We ran LAK on cubic Y₄RuCd (F4̄3m) (cell and coordinates from the r²SCAN meta-GGA) and found that its mean Fermi velocity v_F is 1.23 ×10⁵ m/s. We ran r2SCAN + SOC on hexagonal YNi₄B (P6/mmm) (cell and coordinates from the r²SCAN meta-GGA) and found that its mean Fermi velocity v_F is 4.25 ×10⁵ m/s. We ran r2SCAN + SOC on tetragonal Pt₅SiSb (P4/mmm) (cell and coordinates from the r²SCAN meta-GGA) and found that its mean Fermi velocity v_F is 4.30 ×10⁵ m/s. When monoclinic PdBi (P2₁/c) (at the r2SCAN equilibrium geometry, lattice constants ordered a < c < b) is calculated with HSE, the mean Fermi velocity v_F is 8.15 ×10⁵ m/s.